At the DD-RSH-CAM level, the Pt_{Ge} defect in cristobalite-like GeSe2 [I-42d, #122] shows a nearest-neighbour distance dNN of Pt (neighbour: Se), charge +1 of 2.35 Å, an off-center displacement of Pt (charge state +1) of 0.23 Å, a nearest-neighbour distance dNN of Pt (neighbour: Se), charge 0 of 2.37 Å, an off-center displacement of Pt (charge state 0) of 0.40 Å, a nearest-neighbour distance dNN of Pt (neighbour: Se), charge -1 of 2.42 Å and an off-center displacement of Pt (charge state -1) of 0.28 Å.